First-principles data

InB3N3P (space group Amm2), at 2 GPa by DFT (r2SCAN) → density of states within about 0.2 eV of the Fermi level 0.310 states/eV per atom
neptunium monophosphide (NpP) (space group #187) by DFT (PBEsol) → bulk modulus 88 GPa